## aqueous conversion of [MoO2(C6H5O)(OH)(H2O)2] (distorted octahedral, singlet, ligand bound by 1 phenolic O) to [MoO2(C6H5O)(OH)] (tetrahedral, singlet, ligand bound by 1 phenolic O), balanced by liquid water; ligand, in any protonation state: phenolate
r²SCAN-D4/SMD//B3LYP-D4 with no outer waters results
remark: not checked against measurements
standard-state Gibbs free energy change (25 °C): 1.6 kJ mol⁻¹

## aqueous conversion of [TeO2(OH)4]²⁻ (octahedral, singlet) to [TeO3(OH)2]²⁻ (trigonal bipyramidal, singlet), H₂O(l) used to balance the equation
PBE0-D3(BJ)/SMD//B3LYP-D4 with no outer waters results
remark: not checked against measurements
standard-state Gibbs free energy change (25 °C): 1.1 kJ mol⁻¹

## aqueous conversion of [Cd(C2O4)(H2O)4] (octahedral, singlet, ligand bound by 2 carboxyl O) to [Cd(C2O4)(H2O)5] (pentagonal bipyramidal, singlet, ligand bound by 2 carboxyl O), balanced by liquid water; ligand, in any protonation state: oxalate
LC-ωPBE-D3(BJ)/SMD//B3LYP-D4 with no outer waters results
remark: not checked against measurements
standard-state Gibbs free energy change (25 °C): 10.5 kJ mol⁻¹

## aqueous conversion of [Ce(C3H3O4)(H2O)7]²⁺ (capped square antiprismatic, doublet, ligand bound by 2 carboxyl O, protonated at carboxyl O) to [Ce(C3H3O4)(H2O)7]²⁺ (square antiprismatic, doublet, ligand bound by 1 carboxyl O, protonated at carboxyl O), ligand, in any protonation state: malonate
ωB97M-V/SMD//B3LYP-D4 with no outer waters results
remark: not checked against measurements
standard-state Gibbs free energy change (25 °C): 1.8 kJ mol⁻¹

## aqueous conversion of [Al(C2H3O2)3(H2O)3] (octahedral, singlet, ligand bound by 3 carboxyl O) to [Al(C2H3O2)3(H2O)2] (octahedral, singlet, ligand bound by 4 carboxyl O), balanced by liquid water; ligand, in any protonation state: acetate
PBE0-D3(BJ)/SMD//B3LYP-D4 with no outer waters results
remark: not checked against measurements
standard-state Gibbs free energy change (25 °C): 6.9 kJ mol⁻¹

## aqueous conversion of [Zn(NH2OH)(OH)(H2O)4]⁺ (octahedral, singlet, ligand bound by 1 amine N, protonated at O on N) to [Zn(NH2OH)(OH)(H2O)3]⁺ (trigonal bipyramidal, singlet, ligand bound by 1 amine N, protonated at O on N), balanced by liquid water; ligand, in any protonation state: hydroxylamine
LC-ωPBE-D3(BJ)/SMD//B3LYP-D4 with no outer waters results
remark: not checked against measurements
standard-state Gibbs free energy change (25 °C): 1.0 kJ mol⁻¹

## aqueous conversion of [Ni(P2O7)(H2O)4]²⁻ (octahedral, triplet, ligand bound by 2 phosphoryl O) to [Ni(P2O7)(H2O)5]²⁻ (octahedral, triplet, ligand bound by 1 phosphoryl O), balanced by liquid water; ligand, in any protonation state: pyrophosphate
LC-ωPBE-D3(BJ)/SMD//B3LYP-D4 with no outer waters results
remark: not checked against measurements
standard-state Gibbs free energy change (25 °C): 30.1 kJ mol⁻¹

## aqueous conversion of [Co(C4H5O6)(H2O)4]⁺ (octahedral, quartet, ligand bound by 1 alcohol OH and 1 carboxyl O, protonated at alcohol O, carboxyl O and coordinated alcohol O) to [Co(C4H5O6)(H2O)3]⁺ (octahedral, quartet, ligand bound by 2 alcohol OH and 1 carboxyl O, protonated at carboxyl O and coordinated alcohol O ×2), balanced by liquid water; ligand, in any protonation state: L-tartrate
LC-ωPBE-D3(BJ)/SMD//B3LYP-D4 with no outer waters results
remark: not checked against measurements
standard-state Gibbs free energy change (25 °C): 4.4 kJ mol⁻¹

## aqueous conversion of [Hf(C2H3O2)(OH)(H2O)4]²⁺ (pentagonal bipyramidal, singlet, ligand bound by 2 carboxyl O) to [Hf(C2H3O2)(OH)(H2O)5]²⁺ (pentagonal bipyramidal, singlet, ligand bound by 1 carboxyl O), balanced by liquid water; ligand, in any protonation state: acetate
r²SCAN-D4/SMD//B3LYP-D4 with no outer waters results
remark: not checked against measurements
standard-state Gibbs free energy change (25 °C): 12.7 kJ mol⁻¹

## the aqueous conversion of [Pb(NH2OH)(H2O)5]²⁺ (pentagonal pyramidal, singlet, ligand bound by 1 O on N, protonated at amine N) to [Pb(NH2OH)(H2O)4]²⁺ (square pyramidal, singlet, ligand bound by 1 O on N, protonated at amine N), balanced by liquid water; ligand, in any protonation state: hydroxylamine
ωB97M-V/SMD//B3LYP-D4 with 12 explicit outer waters and a learned potential's vibrations results
remark: not checked against measurements; unsure by about 10 kJ/mol
standard-state Gibbs free energy change (25 °C): 2.0 kJ mol⁻¹

## aqueous conversion of [Cu(C3H10N2)(H2O)3]²⁺ (square pyramidal, doublet, ligand bound by 2 amine N) to [Cu(C3H10N2)(H2O)4]²⁺ (octahedral, doublet, ligand bound by 2 amine N), balanced by liquid water; ligand, in any protonation state: 1,3-diaminopropane
r²SCAN-D4/SMD//B3LYP-D4 with no outer waters results
remark: not checked against measurements; a structure keeps a stray imaginary mode
standard-state Gibbs free energy change (25 °C): 0.6 kJ mol⁻¹

## aqueous conversion of [MoO3(C2O4)]²⁻ (distorted trigonal bipyramidal, singlet, ligand bound by 2 carboxyl O) to [MoO3(C2O4)(H2O)]²⁻ (octahedral, singlet, ligand bound by 2 carboxyl O), balanced by liquid water; ligand, in any protonation state: oxalate
ωB97M-V/SMD//B3LYP-D4 with no outer waters results
remark: not checked against measurements
standard-state Gibbs free energy change (25 °C): 7.6 kJ mol⁻¹